First-principles data

dimerized Ge(100)-(2×1) slab with one Ge–OH and one Ge–H bond per dimer (all Ge–OH on the same side of the row), band of the Ge-H stretch of GeH bonded to three Ge (4 modes per cell), 1.3 nm² cell / DFT (PBEsol) (remark: not checked against measurements) / integrated IR absorption intensity per cell, polarised along the surface normal: 69 km/mol
otherwise H-passivated Si(001)-(2×1) surface, band of the rock of SiH3 bonded to Si (2 modes per cell) at the reacting site after the step Si2H6(g) → Si2H5* + H* (at the two atoms of one dimer (bare Si and bare Ge)), 2.4 nm² cell / rev-vdW-DF2 (remark: not checked against measurements; the product may have lower forms) / integrated IR absorption intensity per cell, polarised along the surface normal: 8.9 km/mol
Q³ α-cristobalite SiO2(101) surface (4.9 SiOH nm⁻²), band of the Si-O stretch of OH bonded to Hf and Si (mixed with the motion of the slab's own bonds; one mode per cell) at the reacting site before the step Hf-O-H* + SiCl4 → Hf-O-SiCl3* + HCl (earlier: HfCl4 binds at O-H and loses Cl as HCl, then H2O replaces the grafted group's Cl with OH, releasing HCl (three times)), 1.6 nm² cell / rev-vdW-DF2 (remark: not checked against measurements) / integrated IR absorption intensity per cell, polarised along the surface normal: 20 km/mol
HfO2(-111) (monoclinic, hydroxylated, terminal OH 2.3/nm², bridging OH 2.3/nm²), band of the bend of OH bonded to two Hf (the lower in wavenumber of 2 such; 2 modes per cell) at the reacting site before the step OH* + EtSH → SEt* + H2O, 1.3 nm² cell / DFT (PBEsol) (remark: not checked against measurements) / integrated IR absorption intensity per cell, polarised along the surface normal: 44 km/mol
clean (0001) surface of ruthenium, band of the symmetric Mo-O stretch of O bonded to Mo and Ru (one mode per cell) at the reacting site after the step MoO2Cl2 → MoO2Cl* + Cl*, 1.0 nm² cell / DFT (PBEsol) (remark: not checked against measurements; the product may have lower forms) / integrated IR absorption intensity per cell, polarised along the surface normal: 0.8 km/mol
NH2/NH-terminated β-Si3N4(0001) (6.0 NH2 nm⁻², 6.0 NH nm⁻²), band of the bend of NH bonded to two Si (the highest in wavenumber of 4 such; one mode per cell) at the reacting site after the step N-H* + Si(nPr)Cl3 → N-Si(nPr)Cl2* + HCl, 1.5 nm² cell / DFT (PBEsol) (remark: not checked against measurements; the product may have lower forms; rough, from few k-points) / infrared intensity per cell, sum of the two in-plane polarizations: 27 km/mol
clean Si0.5Ge0.5(001)-2×1, band of the bend of SiH bonded to two Cl and Si (the lower in wavenumber of 2 such; one mode per cell) at the reacting site after the step SiH2Cl2(g) → SiHCl2* + H* (at the two atoms of one dimer (bare Si and bare Si)), 2.5 nm² cell / DFT (PBEsol) (remark: not checked against measurements; the product may have lower forms; rough, from few k-points) / infrared intensity per cell, sum of the two in-plane polarizations: 70 km/mol
Al2O3(0001) (α phase, bare surface), band of the rock of CH3 bonded to N (mixed with the antisymmetric deformation of CH3 bonded to N; the highest in wavenumber of 3 such; one mode per cell) at the reacting site after the step SiMe3(NMe2) → SiMe3* + NMe2*, 1.4 nm² cell / DFT (PBEsol) (remark: not checked against measurements; the product may have lower forms) / integrated IR absorption intensity per cell, polarised along the surface normal: 28 km/mol
AlN(10-10) with 1 ML NH2 atop surface Al and 1 ML H atop surface N (one per site), band of the antisymmetric N-H stretch of weakly hydrogen-bonded NH2 bonded to Al (6 modes per cell) at the reacting site before the step N-H* + HfCl4 → N-HfCl3* + HCl, 0.9 nm² cell / DFT (PBEsol) (remark: not checked against measurements; rough, from few k-points) / infrared intensity per cell, sum of the two in-plane polarizations: 140 km/mol
hydroxyl-terminated bixbyite Y2O3(111) with 3.1 bridging OH groups per square nanometer, band of the bend of OH bonded to three Y (the higher in wavenumber of 2 such; 6 modes per cell), 1.9 nm² cell / DFT (PBEsol) (remark: not checked against measurements; rough, from few k-points) / infrared intensity per cell, sum of the two in-plane polarizations: 390 km/mol
hydroxylated (010) surface of β-Ga2O3 with terminal and bridging OH densities of 5.8 and 5.8 nm⁻² respectively, band of the torsion of OH bonded to Ga (the higher in wavenumber of 2 such; 2 modes per cell), 1.4 nm² cell / rev-vdW-DF2 (remark: not checked against measurements) / integrated IR absorption intensity per cell, polarised along the surface normal: 10 km/mol
clean GaN(0001)-2×2 with Ga adatoms, band of the bend of GaH bonded to three N (mixed with the wag of H bonded to two Ga; 2 modes per cell) at the reacting site after the step H2(g) → H* + H* (at an adatom and the nearest rest atom (bare Ga and bare Ga)), 1.0 nm² cell / DFT (PBEsol) (remark: not checked against measurements; the product may have lower forms; less sure, as it couples to atoms that were held) / integrated IR absorption intensity per cell, polarised along the surface normal: 0.0 km/mol